Calculations on ordered In0.5Al0.5N in P-6m2, #187 with r²SCAN yield a calculated smallest direct gap of 1.786 eV. Measurements on In0.5Al0.5N (alloy, wurtzite, P63mc) find an optical gap of 2.56 eV (film, sputtered on sapphire, degenerate n-type 10^20-10^21 cm-3, Burstein-Moss shifted).